NbMo3Se6Te2 (space group P3m1, No. 156), I_Te (site 1 of 2), 1 in every 8 substituted by r²SCAN-L → D(E) averaged from about 0.4 eV below to about 0.4 eV above EF 0.361 states/eV per atom
YCo2AlC (space group Cmcm) by r²SCAN-L → D(E) averaged from about 0.4 eV below to about 0.4 eV above EF 0.615 states/eV per atom
Ta6SbAs8P3 (space group Cm, No. 8), middle impurity pair by r²SCAN+SOC → D(E) averaged from about 0.4 eV below to about 0.4 eV above EF 0.132 states/eV per atom
Ti3Ga (space group Pm-3n, No. 223), neutral Ga_Ti, 32-atom supercell by DFT (r2SCAN) → D(E) averaged from about 0.4 eV below to about 0.4 eV above EF 1.172 states/eV per atom
La3Ir2 (space group R-3) by HISS+SOC → D(E) averaged from about 0.4 eV below to about 0.4 eV above EF 0.608 states/eV per atom
Pt12GaSn3 (space group P4/mmm), neutral Sn-on-Pt antisite (site 2 of 5), 32-atom cell by DFT-PBEsol → D(E) averaged from about 0.4 eV below to about 0.4 eV above EF 0.497 states/eV per atom
BaZnGa (space group P-6m2, No. 187), Si_Ga, 1 in every 8 substituted by DFT-PBEsol → D(E) averaged from about 0.4 eV below to about 0.4 eV above EF 0.803 states/eV per atom
Ba6RhSb2 (space group P31m, No. 157), neutral H_i, 27-atom supercell by hybrid DFT (HSE06) → D(E) averaged from about 0.4 eV below to about 0.4 eV above EF 0.675 states/eV per atom